Computed values

orthorhombic Al4NiEu [Pmma, orthorhombic] | DFT (r2SCAN) | elastic shear modulus 59 GPa | elastic modulus 141 GPa
tetragonal Rh4SrSbAs2 [P4/mmm, tetragonal], nonmagnetic calculation | DFT (r2SCAN) | elastic shear modulus 43 GPa | elastic modulus 113 GPa
tetragonal Al4Cr2Sc [I4/mmm, tetragonal] | DFT (r2SCAN) | elastic shear modulus 78 GPa | elastic modulus 181 GPa
hexagonal Ni3MgB2 [P6222, hexagonal] | DFT (r2SCAN) | elastic shear modulus 97 GPa | elastic modulus 252 GPa
NiPtSi [P-62m] | DFT (r2SCAN) | elastic shear modulus 68 GPa | elastic modulus 186 GPa
Pb2AlSbO6 [R3] | r²SCAN+rVV10 | elastic shear modulus 31 GPa | elastic modulus 76 GPa
orthorhombic Ni3W [Pmmn, orthorhombic] | DFT (r2SCAN) | elastic shear modulus 105 GPa | elastic modulus 279 GPa
orthorhombic PrSiB3 [Cmmm, orthorhombic] | DFT-PBE | elastic shear modulus 95 GPa | elastic modulus 232 GPa
orthorhombic SnLi2SeS2 [Cmc21, orthorhombic] | DFT (r2SCAN) | elastic shear modulus 14.7 GPa | elastic modulus 38 GPa
B2 NiTi [Pm-3m, cubic] | DFT (r2SCAN) | elastic shear modulus 35 GPa | elastic modulus 97 GPa; vs measured: Young's modulus 83 GPa (austenite, approximate value); NiTi (phase not stated): shear modulus 27 GPa (parent (austenite) phase)
orthorhombic CuLiTe2 [Cmc21, orthorhombic], nonmagnetic calculation | r²SCAN+rVV10 | elastic shear modulus 17 GPa | elastic modulus 44 GPa
cubic ReVNaO6 [F-43m, cubic] | DFT-PBE | elastic shear modulus 107 GPa | elastic modulus 267 GPa
tetragonal SnZn2HgPd4 [P4/mmm, tetragonal] | DFT (r2SCAN) | elastic shear modulus 20 GPa | elastic modulus 57 GPa
orthorhombic SnSc2F8 [Cmcm, orthorhombic] | r²SCAN+rVV10 | elastic shear modulus 18 GPa | elastic modulus 51 GPa
Ce3B2N4 [Immm], no spin | DFT (r2SCAN) | elastic shear modulus 103 GPa | elastic modulus 255 GPa
Re5BC2 [P3m1] | DFT (r2SCAN) | elastic shear modulus 273 GPa | elastic modulus 670 GPa
C15 Laves phase Ir2Ce | DFT (r2SCAN) | elastic shear modulus 77.2 GPa | elastic modulus 206 GPa
tetragonal Al5CoV [P4/mmm, tetragonal] | DFT (r2SCAN) | elastic shear modulus 80 GPa | elastic modulus 196 GPa
rhombohedral NbTiO2 [R-3m, rhombohedral] | DFT-PBE | elastic shear modulus 110 GPa | elastic modulus 285 GPa
HfCoInAl4 [P4/mmm] | DFT (r2SCAN) | elastic shear modulus 71 GPa | elastic modulus 178 GPa
tetragonal NiMgSi [P4122, tetragonal], nonmagnetic calculation | DFT (r2SCAN) | elastic shear modulus 78 GPa | elastic modulus 194 GPa
GdSi3 [Pm-3m] | DFT (r2SCAN) | elastic shear modulus 47 GPa | elastic modulus 119 GPa
Au2InSn3 [Pn-3m] | DFT (r2SCAN) | elastic shear modulus 13 GPa | elastic modulus 37 GPa
tetragonal Au2NbZr2Sc [P4/mmm, tetragonal] | DFT (r2SCAN) | elastic shear modulus 31 GPa | elastic modulus 85 GPa